Calculated properties

We ran rev-vdW-DF2 on the band of the rock of CH3 bonded to Si (the highest in wavenumber of 3 such; 3 modes per cell) at the reacting site after the step O-H* + SiMe3(OEt) → O-SiMe3* + EtOH on amorphous SiO2 surface with 4.1 OH groups per nm² (1.5 nm² surface cell) (remark: not checked against measurements; one small patch, and a learned potential made the glass; the product may have lower forms) and found that its infrared intensity (per cell, field normal to the surface) is 75 km/mol.
When the band of the rock of GeH3 bonded to Si (2 modes per cell) at the reacting site after the step GeH4(g) → GeH3* + H* (at an adatom and the nearest rest atom (bare Si and bare Si)) on clean Si(111)-2×2 with adatoms (1.5 nm² surface cell) is calculated with r²SCAN+rVV10 (remark: not checked against measurements; this method's intensities are noisy on Si and Ge, and weak ones by twofold or more; the product may have lower forms), the infrared intensity (per cell, field normal to the surface) is 0.7 km/mol.